Pb2 S1 Se1 (P4/mmm) was studied in PBEsol, where its a-axis lattice constant equals 4.248 Å and its cell parameter along the c axis equals 6.009 Å.